When the reaction Rh(acac)(CO)2* → Rh(acac)(CO)* + CO* on Rh(111) precovered with 10.2 O per nm² (1.57 nm² cell, acac: acetylacetonate) is calculated with rev-vdW-DF2 (remark: this method missed its lab check on clean surfaces' barriers; DFT didn't follow the whole path), the transition-state energy relative to the adsorbed reactant is 0.33 eV.
When the vanadium–krypton neutral-atom pair in isolation (spin treatment: unrestricted, state: lowest found) is calculated with scalar-relativistic r2SCAN, the number of unpaired electrons (nα − nβ) at r = 2 Å is 5, the number of unpaired electrons (nα − nβ) at r = 2.2 Å is 5, the number of unpaired electrons (nα − nβ) at r = 2.4 Å is 5, the number of unpaired electrons (nα − nβ) at r = 2.6 Å is 5, the number of unpaired electrons (nα − nβ) at r = 2.8 Å is 5 and the number of unpaired electrons (nα − nβ) at r = 3 Å is 5.
We ran transition-state theory on PBE0-D3(BJ) on the gas-phase reaction SnMe3(NHiPr) → SnHMe3 + HN=CMe2 (remark: not checked against measurements) and found that its log10 k∞ (s⁻¹) at 200 °C is -12.3, its log10 k∞ (s⁻¹) at 300 °C is -7.8 and its log10 k∞ (s⁻¹) at 400 °C is -4.6.
When an ordered monolayer of the carboxylic acid C12H24O2 (R-COOH → RCOO* + H*, R = undecyl, H* on a surface anion) on uncoated Cu2O(111) substrate is calculated with optB88-vdW on rev-vdW-DF2 geometries (remark: this kind of calculation missed its lab check; a non-stoichiometric surface may be more stable; at one density or more, not every molecule is bonded to the surface; at one density or more, protons moved, so the layer isn't quite the equation's product; at one density or more, includes a rearrangement of the surface), the surface coverage giving the lowest energy per molecule, out of 3.23 and 4.84 is 3.23 molecules/nm².
When H interstitial in amorphous In-Ga-Zn-O (In:Ga:Zn = 2:2:1) (charge +1 (hydroxyl), O–Zn bond length 2.04 Å, O–In 2.23 and 2.38 Å, H to next O 2.11 Å) is calculated with r2SCAN (remark: a learned potential made the glass; this method's wavenumbers just missed their lab check), the harmonic vibrational frequency of the O-H stretch is 3622 1/cm, the bond length d(O-H) is 0.970 Å and the Bader net charge on hydrogen is 0.58 e.
We ran r2SCAN+rVV10 on the reaction Si3H8(g) → SiH(SiH3)2* + H* (dissociative adsorption) at neighbouring atoms of two dimers in one row (bare Si and bare Si) on H-terminated Si(001)-(2×1) except at the reaction site (in-plane supercell area 2.36 nm²) and found that its d_Si-Si (new bond, final state) is 2.35 Å and its r(H-Si), bond formed, in the product geometry is 1.49 Å.
We ran r2SCAN on Cl trapped at a vacancy of Ni in NiAl (Pm-3m) (Cl next to 8 Al and 6 Ni, including the vacancy's formation, Cl taken from Cl2 gas, removed Ni referred to the pure element) (remark: not checked against measurements) and found that its solution energy without ZPE correction is 3.76 eV and its ZPE-corrected solution energy is 3.77 eV.
We ran vdW-DF2 on adsorption structure of ZrCl4 on unterminated cubic TaN(100), distorted (undissociated, 0.65 molecules/nm²) (remark: the thin slab distorts; the surface is metastable, as it has a lower form) and found that its shortest Zr_ads–N_surf bond distance is 2.14 Å.
We ran r2SCAN on a nearest-neighbor P_N–H_i pair in wurtzite gallium(III) nitride (P6_3mc) (q = +1) and found that its QTAIM charge of a single Ga atom 1.7 Å away from the defect centre is 1.33 e, its QTAIM charge of a single N atom 2.2 Å away from the defect centre is -1.48 e, its Bader charge of one Ga atom 2.5 Å from the defect center (lower value of the 2 types at that distance) is 1.46 e, its Ga QTAIM charge (single atom, 2.5 Å from the defect centre, higher-valued of 2 site types there) is 1.63 e, its QTAIM charge of a single Ga atom 2.6 Å away from the defect centre is 1.46 e and its average Bader charge of 4 N atoms 2.9 Å from the defect center is -1.60 e.
We ran r2SCAN on zinc blende AlN with Sc on 50% of the cation sites (stress-free, one quasi-random Al24Sc24N48 cell) (remark: not checked against measurements) and found that its relative energy with respect to the wurtzite phase is 146.8 meV per formula unit.
When the gas-phase ion-pair formation e⁻ + HfCp2H → HfCpH⁺ + Cp⁻ + e⁻ is calculated with B2GP-PLYP-D3(BJ)//ωB97X-D3(BJ) (remark: not checked against measurements), the thermochemical onset at 0 K is 9.38 eV.
We ran rev-vdW-DF2 on the reaction Mo((CH3)3CN)2(N(CH3)2)2* + H* → Mo((CH3)3CN)2(N(CH3)2)* + HN(CH3)2* on Mo(321) (remark: this method puts whole depositions too far uphill) and found that its reaction energy at infinite separation of the adsorbed species is -1.36 eV.
We ran scalar-relativistic MP2 on the lithium–iridium neutral-atom pair in isolation (lowest electronic state obtained, classical binary collision, repulsive part of the potential only, energy in the centre-of-mass frame) (remark: not checked against measurements) and found that its MTCS at 100 eV is 2.03 Å², its MTCS at 300 eV is 1.13 Å², its MTCS at 1000 eV is 0.525 Å² and its MTCS at 3000 eV is 0.224 Å².
We ran RPBE//r2SCAN+rVV10 on the reaction H2O(g) → O(surface) + H2(g) on clean Al(100) surface after uptake of 12.6 O atoms/nm² (1.27 nm² slab cell) (remark: r2SCAN+rVV10 missed its lab check; a rebuilt layer, which a real surface needn't reach) and found that its cumulative average reaction energy up to this coverage, starting from zero is -1.92 eV.
When HCHO(ads) → HCO(ads) + H(ads) on Si-terminated CoSi2(111) is calculated with harmonic transition-state theory on RPBE//rev-vdW-DF2, the log10(kf/s⁻¹) at 200 °C is 7.7, the log10(kf/s⁻¹) at 300 °C is 8.7, the log10(kf/s⁻¹) at 400 °C is 9.4, the log10 of the reverse reaction rate per site in s⁻¹ at unit coverages and 300 °C is 6.4 and the reactive sticking coefficient at 300 °C (log10) is -4.9.
When the dissociation of adsorbed cyclo[CH2CHCHCHCHCH] into adsorbed C6H6 and H on the Ir(111) surface is calculated with harmonic transition-state theory on optB88-vdW//rev-vdW-DF2 (remark: the same calculation in rev-vdW-DF2 missed its lab check on barriers), the log10(kf/s⁻¹) at 200 °C is 8.2, the log10(kf/s⁻¹) at 300 °C is 9.0, the log10(kf/s⁻¹) at 400 °C is 9.6 and the log10 of the reverse reaction rate per site in s⁻¹ at unit coverages and 300 °C is 4.6.
We ran HSE06 on r2SCAN geometries on an In atom (neighbours O at 2.11, 2.11, 2.13, 2.21 and 2.28 Å; nearest metal Ga at 3.08 Å; 5.36 Å from the defect) at an O vacancy (charge +1; the missing O was bonded to 3 Ga; nearest metals Ga at 1.8 Å, Ga at 2.4 Å, Ga at 2.8 Å, Ga at 2.9 Å and Ga at 3.1 Å) in a-InGaZnO (In:Ga:Zn = 1:4:1) (remark: not checked against measurements; a learned potential made the glass; this method's Ga and In couplings were 30 to 70% too small in two measured radicals; the isotropic part lacks core polarization; this form is never the stable one in HSE06) and found that its ¹¹⁵In isotropic hyperfine coupling constant is 33.5 MHz, its A_min(¹¹⁵In) (hyperfine principal value of smallest magnitude) is 31.9 MHz, its principal value of A(¹¹⁵In) with the second-largest magnitude is 32.0 MHz and its largest-magnitude eigenvalue of the In-115 hyperfine matrix is 36.6 MHz.
When gaseous PH2(tBu)⁺ (doublet, cation of: (tert-butyl)phosphine) is calculated with ωB97X-D3(BJ), the central atom–ligand distance d(P–H) is 1.407 Å, the central atom–ligand distance d(P–C) is 1.818 Å, the ∠C–P–H is 113 ° and the H–P–H angle is 107 °.
When the embedded four-layer slab with hexagonal stacking on (111) in cubic indium(III) antimonide (F-43m) (both faces combined, in a supercell with a 61 Å repeat) is calculated with HSE06 on r2SCAN geometries (remark: not checked against measurements; the cell has little or no gap; a shift away from the gap comes only from the repetition), the computed bandgap narrowing is 0.003 eV, the valence-band offset relative to the perfect crystal (positive when the edge is higher) is 0.018 eV and the ΔEc relative to the perfect crystal (positive = higher in energy) is 0.015 eV.
When gaseous Ru(dmp)3 (dmp: 3-dimethylaminopropyl) is calculated with ωB97M-V//PBE0-D3(BJ), the spin multiplicity of the ground state is 2.
When the point defect v_C in cubic carbon (Fd-3m) (charge -2, spin 1, about C3v symmetry, nucleus: C with 4 C at 1.54 to 1.55 Å, 2.45 Å from the atom with the most spin, mean of 6 alike) is calculated with DD-PBE0 on HSE06 geometries, the carbon-13 contact hyperfine coupling is 14.9 MHz, the ¹³C anisotropic hyperfine parameter b (A∥ = a + 2b) is 1.88 MHz and the net spin within the atom's Voronoi cell is 0.029 electrons.
We ran r2SCAN-D4//ωB97X-D3(BJ) on the gas-phase dissociative ionization e⁻ + CoCl2(NCMe) → CoCl(NCMe)⁺ + Cl + 2 e⁻ (NCMe: acetonitrile) (remark: not checked against measurements) and found that its thermochemical onset at 0 K is 10.70 eV.
When the reaction O-H* + TaCl5 → O-TaCl4* + HCl on amorphous SiO2 surface bearing 4.1 OH groups per nm² (in-plane cell area 1.45 nm²) is calculated with r2SCAN+rVV10 (remark: not checked against measurements; one patch of a glass that a learned potential made; the slab has a lower form), the reaction energy with the products still adsorbed, referenced to the separated reactants is -1.14 eV, the reaction energy including product desorption, relative to the separated reactants is -0.92 eV and the ΔE_des (gaseous product) is 0.22 eV.
When WOI⁻(g) → WI(g) + O⁻(g) is calculated with ωB97M-V//ωB97X-D3(BJ) (remark: not checked against measurements; a ground state's spin is unsure), the dissociation energy at 0 K is 7.92 eV.
When H2O(a) → OH(a) + H(a) on CoSi(100)-Co/Si is calculated with r2SCAN+rVV10//rev-vdW-DF2 (remark: the same calculation in rev-vdW-DF2 missed its lab check; the slab's lower magnetic state isn't used), the transition-state energy relative to the adsorbed reactant is 0.97 eV and the TS energy vs. gas-phase reactant is 0.12 eV.
When the aqueous cleavage of the Si-O bond of Si(OH)2F-OSiH3 (a cluster model of SiO2) by water (helped by H3PO4) (3 further explicit waters, etchant at 1 mol/L, associative path) is calculated with ωB97M-V/SMD//B3LYP-D4 (remark: this method missed its lab check; a structure keeps a stray imaginary mode), the electronic energy of INT3 (adduct) relative to the separated reactants is -20.7 kJ mol⁻¹.
We ran B2GP-PLYP-D3(BJ)//ωB97X-D3(BJ) on the gas-phase ion-pair formation e⁻ + W(tBu)Cl5 → WCl5⁻ + tBu⁺ + e⁻ (remark: not checked against measurements) and found that its thermochemical onset at 0 K is 4.32 eV.
We ran ωB97M-V/SMD//B3LYP-D4 on the solution-phase Si-Si bond oxidation of Si(OH)F2-SiH3 (Si cluster model, oxidizer: H2O2, solvent: water) (3 additional explicit water molecules, 1 M etchant, stepwise oxidation) (remark: this method missed its lab check) and found that its electronic energy of the reactant complex relative to the isolated reactants is -36.9 kJ mol⁻¹, its electronic energy of TS1 (Si–O bond formation and H transfer) relative to the separated reactants is -14.4 kJ mol⁻¹, its electronic energy ΔE of the addition intermediate referenced to the free reactants is -19.4 kJ mol⁻¹, its electronic energy of the second transition state relative to the separated reactants (Si-O forms, Si-Si breaks, O-O breaks and H transfer) is 11.6 kJ/mol and its electronic energy of the exit-channel complex relative to the separated-reactant asymptote is -582.4 kJ mol⁻¹.
When an O atom (bonded to 1 Ti at 1.85 Å and 2 Zr at 2.11 to 2.29 Å; 1.1 Å from the defect's centre; 2.0 Å into the monoclinic ZrO2(010) from the electrode's outer plane) at an O vacancy (2.0 Å into the monoclinic ZrO2(010) from the electrode's outer plane) in a stack of (010)-oriented monoclinic ZrO2 between two (001)-oriented TiN electrodes with O added at an areal density of 5.5 nm⁻² is calculated with PBEsol ΔSCF on r2SCAN geometries (remark: atoms' shifts narrowly missed their lab check; one small model of the interface; includes a wider rearrangement of the stack; atoms move off their sites; the defect has rebonded away from its first site; the oxide's binding energies are probably too high), the EB(O 1s) relative to EF, calibrated to one measured peak is 530.18 eV.
We ran rev-vdW-DF2 on the elementary step BH2* + * → BH* + H* on Cu(111) and found that its B–H distance in the transition state, breaking bond is 1.94 Å, its ν_imag of the transition state (magnitude, slab frozen) is 628 1/cm, its net Bader charge of the adsorbate at the transition state is -0.20 e and its E_ZPE(TS) − E_ZPE(IS) is -0.08 eV.
We ran RPBE at r2SCAN's lattice on a nearest-neighbor Hf_Si–P_Si pair in β-silicon nitride (defect charge -1, near-Cs geometry, strictly C1) (remark: the structure may be metastable in r2SCAN) and found that its shortest P–N bond length at the defect is 1.629 Å.
We ran LAK + Boltzmann transport with a constant relaxation time on tetragonal Nb3Ga2 (P4/mbm) (after r2SCAN structural relaxation) (remark: the same calculation in r2SCAN missed its lab check on Hall coefficients for a constant mean free path; so anisotropic that a polycrystal's value can lie far from the mean) and found that its ordinary Hall effect (OHE) coefficient in a weak a-axis magnetic field at 295 K (negative for electrons) is 4.04 ×10⁻¹⁰ m³/C, its ordinary Hall resistivity per unit field ρH/B at 295 K for weak B along c (negative for electron-like conduction) is -1.28 ×10⁻¹⁰ m³/C and its direction-averaged ordinary low-field Hall coefficient RH at 295 K (negative for electrons) is 2.27 ×10⁻¹⁰ m³/C.